DFT results

Formula	Symmetry	Theory	E_form [eV per atom]
La3O6Tl	No. 206	r2SCAN	-2.90